DFT results

Crystal & Symmetry & System & Theory & Remark & Result \\
\hline
CuPt-ordered Ga$_{2}$SbAs & R3m, #160 & - & DFT-PBE & doubtful & electronic density of states near the Fermi level (within about 0.2 eV) 0.023 states/eV per atom \\
CoGe$_{2}$ (cobalt digermanide) & I4/mmm, #139 & - & DFT-r2SCAN & - & electronic density of states near the Fermi level (within about 0.2 eV) 0.526 states/eV per atom; Fermi-surface average of v$_{F}$ 5.292 10⁵ m/s \\
WN & P63/mmc & - & rSCAN & - & electronic density of states near the Fermi level (within about 0.2 eV) 0.393 states/eV per atom; Fermi-surface average of v$_{F}$ 8.236 10⁵ m/s \\
Ti$_{4}$Mo$_{2}$BN & P-3m1, #164 & fixed Zr$_{4}$Mo$_{2}$BN cell & DFT-PBE & - & electronic density of states near the Fermi level (within about 0.2 eV) 1.298 states/eV per atom \\
Sr2ZrPbS6 & P-3m1 & at 4.5 GPa & DFT-PBE & - & electronic density of states near the Fermi level (within about 0.2 eV) 0.188 states/eV per atom \\
ZrNiSi2 & Pmn21 & -1.6% biaxial strain in the (001) plane & DFT (LDA) & - & electronic density of states near the Fermi level (within about 0.2 eV) 0.297 states/eV per atom; E$_{strained}$ − E$_{unstrained}$ 6.939 meV per atom; half-trace of the in-plane stress tensor (compression negative) -4.987 GPa \\
L12 PdAu3 & Pm-3m & - & RPBE & - & electronic density of states near the Fermi level (within about 0.2 eV) 0.387 states/eV per atom \\
V$_{3}$Cr$_{3}$Ga$_{2}$ & Pmm2, #25 & - & DFT-PBE & - & electronic density of states near the Fermi level (within about 0.2 eV) 1.042 states/eV per atom \\
Al$_{2}$PBr & R-3m, #166 & pressurized to 1 GPa & DFT (LDA) & - & electronic density of states near the Fermi level (within about 0.2 eV) 0.433 states/eV per atom \\
NiTiSb & F-43m & on the lattice of NiMnSb & DFT-r2SCAN & - & electronic density of states near the Fermi level (within about 0.2 eV) 0.929 states/eV per atom; Fermi-surface average of v$_{F}$ 2.746 10⁵ m/s; maximum local spin moment 0.000 Bohr magnetons \\
AgAu$_{2}$Sb & R-3m, #166 & pressurized to 4.5 GPa & DFT-r2SCAN & - & electronic density of states near the Fermi level (within about 0.2 eV) 0.368 states/eV per atom \\
IrCu & R-3m, #166 & - & DFT-PBEsol & - & electronic density of states near the Fermi level (within about 0.2 eV) 1.157 states/eV per atom; Fermi-surface average of v$_{F}$ 3.725 10⁵ m/s; energy difference ΔE with respect to the P-1 phase -370.9 meV per atom \\